Calculated properties

At the DFT-r2SCAN level, interstitial oxygen in amorphous InGaZnO₄ (at a site where it rests at charge 0 as a peroxide ion, with O bonded to Ga at 1.87 Å, Zn at 2.24 Å, and O bonded to Zn at 2.02 Å, Zn at 2.17 Å, In at 2.31 Å, Fermi level at the conduction band minimum, against ½O2) (remark: a learned potential made the glass; not checked against measurements, and a related check on crystals missed; one site in one model; includes a lasting rearrangement of the glass) shows a formation energy (charge 0) of 0.90 eV.

At the r2SCAN+rVV10//rev-vdW-DF2 level, solid Co(hfac)2(H2O)2 (molecular solid, C2/c, 2 f.u. per primitive cell) (remark: the same calculation in rev-vdW-DF2 missed its lab check on differences between like compounds; melting and decomposition are ignored; the crystal has an imaginary mode; a very soft mode may overstate the entropy and pressure) shows a log10 of the vapor pressure in Pa (25 °C) of -13.5, a log10 of the vapor pressure in Pa (125 °C) of -4.9, a log10 of the vapor pressure in Pa (175 °C) of -2.0, a log10 of the vapor pressure in Pa (225 °C) of 0.3 and a sublimation temperature at a vapor pressure of 1 Torr of 549 K.

At the binary-encounter-Bethe (BEB) theory on G0W0 levels//ωB97X-D3(BJ) level, gaseous SnMe3(SMe) (name: (methanethiolato)trimethyltin) (remark: not checked against measurements) shows a total electron-impact ionization cross section at 10 eV of 0.360 Å², a total electron-impact ionization cross section at 12 eV of 1.61 Å², a total electron-impact ionization cross section at 15 eV of 4.07 Å², a total electron-impact ionization cross section at 20 eV of 9.33 Å², a total electron-impact ionization cross section at 30 eV of 16.2 Å² and a total electron-impact ionization cross section at 50 eV of 21.0 Å².

According to DD-r2SCAN, substitutional F on the O site paired with substitutional Nb on the Zr site in baddeleyite (zirconium(IV) oxide) (ground-state structure at each charge state q) (remark: the pair may not be bound; not checked against measurements) has a relaxation volume (charge +2, Fermi level at the valence band top) of -4.9 Å³, a relaxation volume (charge +2, Fermi level at the conduction band bottom) of -4.3 Å³, a slope of the formation energy with tensile biaxial strain in the (001) plane (charge +2, Fermi level at the valence band top) of 131 meV/% and a slope of the formation energy with tensile strain under uniaxial stress along [100] (charge +2, Fermi level at the valence band top) of 103 meV/%.

At the r2SCAN+rVV10//rev-vdW-DF2 level, H* + BF* → B* + HF* on Ir(100) (remark: the same calculation in rev-vdW-DF2 missed its lab check) shows an activation barrier from the separately adsorbed reactants of 2.09 eV.

At the DD-PBE0 level, F on O's site in amorphous In-Ga-Zn oxide (In:Ga:Zn = 3:1:2) (at an O site originally bonded to Ga at 1.90 Å, In at 2.04 Å, In at 2.20 Å) (remark: a learned potential made the glass; not checked against measurements; one site in one model) shows a Fermi level, counted upwards from the conduction band minimum, at which the ion takes two electrons and parts into a neutral O vacancy and a distant ion (charge +1) of 0.30 eV.

According to HSE06 ΔSCF on r2SCAN geometries, an O atom (neighbours Ga at 1.81 Å (which has 4 O), Ga at 1.86 Å (5 O), In at 2.35 Å (6 O); 2.6 Å from the defect) at interstitial H (charge -1; as H on metal; nearest metals In at 1.8 Å, In at 1.9 Å, In at 2.7 Å, In at 3.0 Å and Zn at 3.2 Å) in amorphous multicomponent oxide with In, Ga and Zn cations in a mole ratio of 3:2:1 (remark: not checked against measurements; a learned potential made the glass; usually not the lowest form at this charge; without the cell's charged background, about 0.2 eV higher per unit of positive charge) has a core-level O 1s binding-energy shift (relative to its element's mean in the defect-free film) of -0.04 eV.

At the DFT-HSE06 level, substitutional Mg on the Hf site paired with substitutional W on the Hf site in monoclinic hafnium(IV) oxide in P2₁/c, no. 14 (charge -2, spin 1, about C1 symmetry, nucleus: W with 7 O at 1.96 to 2.22 Å, part of the defect and with the most spin) (remark: transition-metal guests' couplings missed their lab check; the orbital term is left out, and may be large; the isotropic part lacks core polarization; in a test radical the isotropic part was over 25% off the all-electron value) shows an axial ¹⁸³W hyperfine coupling b (A∥ = a + 2b) of 10.4 MHz.

According to r2SCAN+rVV10, the etch step (*O)SiF3 + HCl(g) + NH3(g) → *OH + NH3(g) + SiClF3(g) (HCl breaking the last Si-O back bond, with NH3 as the proton's relay; once the site has reacted with 1 HF) on (0001)-oriented α-quartz (SiO₂) with 9.7 × 10¹⁴ geminal surface hydroxyls per cm² (1.44 nm² surface cell) (remark: this method missed its lab check on barriers; a barrierless path may exist; a higher saddle may lie on the way; a proton is already shared or passed in the adsorbed state; the saddle covers only a later part of the step) has an activation barrier (from the adsorbed state) of 1.57 eV and an overall barrier (largest rise from any state to a later one, desorption included) of 1.83 eV.

According to DFT-r2SCAN, an O atom (bonded to 2 In and 2 Ga; 2.89 Å from the defect) at an O vacancy with one H 2.1 Å away (charge -1; as H on metal; the missing O was bonded to 3 Ga; the metals nearest to the vacant site are Ga at 1.7 Å, In at 1.7 Å, Ga at 2.7 Å, Ga at 3.3 Å and Ga at 3.4 Å) in amorphous In-Ga oxide (In:Ga = 1:1) (remark: such values missed their lab check; a learned potential made the glass; metals trap two of the electrons, and in HSE06 such forms are almost never as stable as charge +1; includes a lasting rearrangement of the glass) has a quadrupole coupling C_Q of ¹⁷O of 3.12 MHz and a field-gradient asymmetry η of 0.14.

At the DFT-r2SCAN level, In on Si's site next to interstitial Li in diamond cubic Si in Fd-3m (charge 0, C3v symmetry, atom: the defect's Li, with 9 Si and 1 In as neighbours) shows an on-site force constant (stiffest axis, with all other atoms held) of 4.52 eV/Å², an on-site force constant (middle axis, with all other atoms held) of 3.55 eV/Å² and an on-site force constant (softest axis, with all other atoms held) of 3.50 eV/Å².

At the DFT-HSE06 level, substitutional Hf on the Al site paired with substitutional Zr on the Al site in wurtzite aluminium nitride (charge 0, spin 1, about Cs symmetry, nucleus: Al with 4 N at 1.85 to 1.89 Å, 3.23 Å from the atom with the most spin, mean of 2 alike) (remark: the ground state is unsure; the isotropic part lacks core polarization) shows a principal ²⁷Al hyperfine value (smallest in size) of 10.5 MHz, a principal ²⁷Al hyperfine value (middle in size) of 10.9 MHz and a principal ²⁷Al hyperfine value (largest in size) of 13.1 MHz.

According to TASK on r2SCAN geometries, BP (F-43m) with Sn on 3.12% of the B sites (1.3×10²¹ cm⁻³) (periodic array of neutral dopants, at the undoped r2SCAN lattice, no spin-orbit coupling) (remark: the same calculation in HSE06 missed its lab check) has a calculated change in the band gap on doping (between the host-like band edges) of -0.162 eV.

At the DFT-r2SCAN level, the Cl interstitial in TaB₂ (tantalum diboride) in P6/mmm, no. 191 (P_HCl = P_H₂ = 1 bar, solid solution only, compounds not considered) (remark: not checked against measurements; the real crystal is probably full of vacancies, unlike this ideal one; the small cell strains the interstitial, raising its energy) shows a log10 of the solubility in Cl atoms per host atom (100 °C) of -170.3, a log10 of the solubility in Cl atoms per host atom (400 °C) of -96.9 and a log10 of the solubility in Cl atoms per host atom (800 °C) of -62.8.

At the r2SCAN+rVV10 with HSE06 band edges level, Fe on Cd's site in Mg3CdTe4 in P-43m (an ordered alloy) (remark: this method missed its lab check on levels) shows a zero phonon line (electron capture at charge +1) of 1.98 eV, a relaxation energy (electron capture at charge +1) of 0.24 eV, a mean phonon energy (electron capture at charge +1) of 27 meV, a lower bound on the Huang Rhys factor (electron capture at charge +1) of 8.8, a classical barrier to nonradiative capture (electron capture at charge +1) of 3.17 eV and an emission width at 300 K (electron capture at charge +1) of 0.27 eV.

At the ωB97M-V//r2SCAN+rVV10 level, the ligand transfer F* + Sn(acac)2 → acac* + SnF(acac), which hands acac to a top Ga atom (originally bonded to 5 F) on amorphous-phase GaF₃ (1.39 nm² surface cell) (remark: r2SCAN+rVV10 missed its lab check on barriers; a lower path may exist; a more strongly bound state lies off this path; one site of one small amorphous model) shows an overall barrier (largest rise from any state to a later one, desorption included) of 1.05 eV.